DFT results

compound  symmetry  system  functional  remark  result
InAlN2  P-4m2  -  PBEsol  -  ΘD (elastic) 537.3 K
Rb2PbO3  Cmcm  -  PBEsol  -  ΔEf -1.26 eV per atom
CdZnSn2O6  R3  R3 order with 50% unlike pairs  r2SCAN+rVV10  -  ΔEf -1.69 eV per atom
nickeline (NiAs)  P63/mmc  -2.4% biaxial strain in the (0001) plane  PBE  without LO-TO splitting  ω_max(Γ) 249 cm⁻¹
WCoNi2  F-43m  -  PBEsol  -  electronic DOS in a window of about ±0.2 eV centered on the Fermi energy 1.130 states/eV per atom; Fermi velocity averaged over the Fermi surface 2.005 10⁵ m/s
InSb3SeTe5  Cm  -  MACE-MPA-0+D3(BJ) (machine-learned potential)  -  ΔEf -0.14 eV per atom
ScRh6C2S2  Pm  (100) plane strained biaxially by +3%  PET-OMat-S (machine-learned potential)  -  total energy per atom referenced to zero strain 11.39 meV per atom; mean biaxial stress (tension positive) 4.288 GPa
MnRu  Amm2  -  AM05  -  electronic DOS in a window of about ±0.4 eV centered on the Fermi energy 1.064 states/eV per atom
MgZn5O6  R3  at 4 gigapascals  rigid-ion Morse (force field)  -  mean atomic volume 11.4 Å3/atom
HfZrO4  P2_1/c  -  SevenNet-0 (machine-learned potential)  -  structural energy difference relative to the Pban form -15.09 meV per atom
InGaSSe  P-6m2  -  PBE+D3(BJ)  -  a-axis lattice constant 3.808 Å; c-axis length 16.11 Å; ρ_calc 4.852 g cm⁻³; average nearest-neighbor distance 2.509 Å; shortest In–neighbor distance in the first coordination shell 2.611 Å; longest In–neighbour distance in the first coordination sphere 2.779 Å
Cd2Bi  P6_3/mmc  -  PBE  -  mean atomic volume 27.2 Å3/atom
Al3PAs2  I-4m2  -  MACE-MPA-0 (machine-learned potential)  -  second-order elastic constant C44 51.93 GPa; νH 0.312; empirical Vickers hardness estimate 5.706 GPa; longitudinal wave velocity of the polycrystalline aggregate 6.544 km s⁻¹; transverse sound velocity vt of the polycrystalline aggregate 3.421 km s⁻¹; ΘD (elastic) 404.0 K
CdZn3O4  P3m1  -  PBEsol  -  ρ_calc 6.018 g cm⁻³; average nearest-neighbor distance 1.988 Å; a-axis lattice constant 3.299 Å; c-axis length 10.91 Å; average nearest-neighbor distance at the 4-coordinate Cd site 2.163 Å
L10 IrMn  -  -  SCAN  -  electronic DOS in a window of about ±0.4 eV centered on the Fermi energy 1.044 states/eV per atom; maximum local spin moment 3.151 μ_B
SnVN2F2  Pm  -  PET-OMat-S (machine-learned potential)  -  bulk modulus 163 GPa